Calculated properties

With harmonic transition-state theory on optB88-vdW//rev-vdW-DF2, we obtain for the reaction Al(CH3CH(CH2)CH3)2* + Ti(N(CH3)2)2Cl2* → Al(CH3CH(CH2)CH3)2Cl* + Ti(N(CH3)2)2Cl* on Al-terminated Al3Ti(110) (remark: the same calculation in rev-vdW-DF2 missed its lab check on barriers; close to its periodic image, so may depend on the cell's size; only an estimate, as no saddle converged) a base-10 logarithm of the per-site forward rate constant in s⁻¹ at 200 °C and unit coverages of 5.8, a base-10 logarithm of the per-site forward rate constant in s⁻¹ at 300 °C and unit coverages of 7.1, a base-10 logarithm of the per-site forward rate constant in s⁻¹ at 400 °C and unit coverages of 7.9 and a log10 k<sub>b</sub> (s⁻¹ per site, unit coverages) at 300 °C of 6.7. Calculations on a Ta substitutional on Hf complexed with a Sc substitutional on Hf in HZO (HfZrO<sub>4</sub>) (Pc) (polar orthorhombic phase, Hf and Zr in alternate (001) planes, charge -1, spin 1/2, about C1 symmetry, nucleus: O with 1 Ta at 2.05 Å, 2 Zr at 2.10 to 2.20 Å and 1 Sc at 2.39 Å, 2.05 Å from the atom with the most spin) with r2SCAN on HSE06 geometries (remark: in a test radical the isotropic part was over 25% off the all-electron value) yield a ¹⁷O A<sub>iso</sub> of 0.15 MHz and an anisotropic part b of the ¹⁷O hyperfine interaction (A∥ = a<sub>iso</sub> + 2b) of -2.21 MHz. Calculations on an ordered monolayer of the amine C6H7N (R-NH2 → RNH2*, R = phenyl) on clean rutile GeO<sub>2</sub> (110) surface (4.2 molecules per square nanometre, with 3 in the computational cell) with BEEF-vdW on rev-vdW-DF2 geometries (remark: this kind of calculation missed its lab check; sensitive to the slab's thickness; such changes were mostly too negative; not every molecule is bonded to the surface) yield a work function shift relative to the uncoated surface, from the vacuum potential step in the absence of band bending of -2.41 eV. Calculations on Sn_2 cluster on Si(111):H with each top-layer Si atom bonded to one H (putative global minimum, unreacted with the surface) with HSE06+D3(BJ)//r2SCAN+rVV10 (remark: the same calculation in r2SCAN+rVV10 missed its lab check; the intact adatom is only metastable; rests on an intact structure that is metastable against reacting with the surface) yield an E<sub>b</sub>/n relative to isolated adatoms (positive = attractive) of 0.79 eV and an E_(N−1) + E<sub>1</sub> − E<sub>N</sub> (adsorbed clusters and isolated adatom) of 1.58 eV. Calculations on PtSSe (Se-Pt-S upward) on HfS<sub>2</sub>, AbC BaC stacked heterobilayer (stacking order: bottom → top, anions: uppercase, in-plane lattices: strained to match) with optB86b-vdW (remark: not checked against measurements) yield an absolute VBM position (referenced to the vacuum above) of -6.516 eV and an energy of the conduction band bottom with the top-side vacuum level set to zero of -6.126 eV. Calculations on a substitutional nitrogen impurity (N_O) in low-density (4.75 g cm⁻³) amorphous InGaZnO<sub>4</sub> (O site with Ga–O = 1.84 Å and In–O = 2.04, 2.11 Å before defect formation) with HISS (remark: a learned potential made the glass; not checked against measurements, and a related check on crystals missed; a single hole may be bound too weakly; one site in one model) yield an effective electron correlation energy (U) of -0.37 eV. With r2SCAN+rVV10, we obtain for polar Pca2₁ Hf<sub>0.5</sub>Zr<sub>0.5</sub>O<sub>2</sub> with cation-site fractions of 6.25% Y and 3.12% W (stress-free, single Zr<sub>15</sub>Hf<sub>14</sub>Y<sub>2</sub>WO<sub>64</sub> special quasirandom structure, collective polarization reversal through the nonpolar tetragonal intermediate) (remark: not checked against measurements) a polarization reversal barrier of 46.8 meV per formula unit, an E<sub>reversed</sub> − E<sub>initial</sub> (dopants fixed in place) of -5.7 meV per formula unit and a spontaneous polarization P<sub>s</sub> (half the switched charge along c) of 52.7 μC cm⁻². With LAK on r2SCAN geometries, we obtain for InAlP2 (P-4m2) with Zn on 3.12% of the Al sites (3.4×10²⁰ cm⁻³) (ordered alloy, periodic array of neutral dopants, at the undoped r2SCAN lattice, no spin-orbit coupling) (remark: not checked against measurements) a ΔE<sub>V</sub> on doping (host-core aligned) of 0.060 eV, a valence-band-edge spectral weight after doping of 93 %, a Zn character at the top of the valence band of 1.5 %, an E<sub>C</sub>(doped) − E<sub>C</sub>(undoped) with the host cores aligned of 0.032 eV, a spectral weight P<sub>Km</sub>(k) of the conduction band edge state of 99 % and a Zn character of the CBM of 0.3 %. With RPBE//rev-vdW-DF2, we obtain for the reaction Rh(EtCp)(chd)* → Rh(cyclo[C(CHCH3)CHCHCHCH])(chd)* + H* on Rh(211) precovered with 7.9 NH per nm² (1.78 nm² cell, chd: 1,3-cyclohexadiene) an energy of the activated complex relative to the reactant in the gas phase of 1.81 eV. Calculations on the reaction SiH4* → SiH3* + H* on Si-terminated NbSi2(10-12) precovered with 3.9 N(CH3)2 per nm² (1.53 nm² cell) with harmonic transition-state theory on r2SCAN+rVV10//rev-vdW-DF2 (remark: the same calculation in rev-vdW-DF2 missed its lab check on clean surfaces' barriers; the layer rearranges into a higher form than its reference, and a lower one may exist) yield a log10 k<sub>b</sub> (s⁻¹ per site, unit coverages) at 300 °C of 7.5. Calculations on the reaction 3 RhCl(PF3)2(g) + 11/4 Si2H6(g) → Rh3Si4(s) + 6 PF3(g) + 3/2 SiCl2(g) + 33/4 H2(g) with ωB97M(2) with measured sublimation enthalpies and rev-vdW-DF2's formation energy of the solid (remark: the same calculation in ωB97M-V missed its lab check) yield a reaction enthalpy at 298 K of -6.86 eV. Calculations on an In atom (neighbours O at 2.10, 2.17, 2.18 and 2.20 Å; H at 1.83 Å; nearest metal In at 3.25 Å; 1.83 Å from the defect) at an O vacancy holding one H (charge 0; as H on metal; the missing O was bonded to 3 In; nearest metals In at 2.0 Å, In at 2.3 Å, Zn at 2.8 Å, In at 2.8 Å and Zn at 3.2 Å) in a-InZnO (In:Zn = 1:1) with DFT-r2SCAN (remark: a learned potential made the glass; it may ionize in a larger cell; this form is never the stable one in HSE06) yield a s-orbital spin population in the atom's PAW sphere of -0.002 electrons, a p-orbital spin population in the atom's PAW sphere of 0.000 electrons and a spin-up minus spin-down d occupation in the atom's PAW sphere of 0.003 electrons. With r2SCAN+rVV10, we obtain for hexagonal 4H-SiC(11-20), initially bare, with F adsorbed at 22.4 per nm² (surface unit cell of 1.07 nm²) (remark: a rebuilt layer, which a real surface needn't reach; from a provisional projection) a mean ICOHP of the intact Si–C back bonds before modification, for surface Si bonded to 1 F of the added atoms of -7.04 eV and a mean ICOHP of remaining silicon–carbon back bonds after the modification at surface Si attached to 1 added F of -7.58 eV. Calculations on CH<sub>3</sub>O adsorbed on C<sub>6</sub>H<sub>6</sub>-precovered Mo(110) with 1.7 C<sub>6</sub>H<sub>6</sub> per nm² (1.75 nm² surface supercell) with r2SCAN+rVV10//rev-vdW-DF2 (remark: the same calculation in rev-vdW-DF2 missed its lab check on clean surfaces; the clean surface's cell may differ in width) yield a shift in adsorption energy vs. the clean surface (positive if weaker) of 0.14 eV. With optB88-vdW//rev-vdW-DF2, we obtain for CH<sub>3</sub>CH<sub>2</sub>I on Ru(0001) with 5.9 preadsorbed Cl atoms per nm² (1.02 nm² surface supercell) (remark: the same calculation in rev-vdW-DF2 missed its lab check on clean surfaces) a chemisorption or physisorption energy (negative if bound) of -1.24 eV and a shift in adsorption energy vs. the clean surface (positive if weaker) of 0.16 eV. Calculations on ZnTe (F-43m) with Cu on 3.12% of the Zn sites (5.6×10²⁰ cm⁻³) (periodic array of neutral dopants, at the undoped r2SCAN+rVV10 lattice, no spin-orbit coupling) with DFT-r2SCAN (remark: not checked against measurements) yield a v<sub>doped</sub>/v<sub>undoped</sub> (band velocity at the Fermi surface, supercell folding corrected) of 0.92, a Fermi-surface spectral weight of the unfolded band of 74 %, a Cu band character at E<sub>F</sub> of 15 % and a projection of the pristine host band onto the atom the dopant replaces, at the Fermi surface of 0.5 %.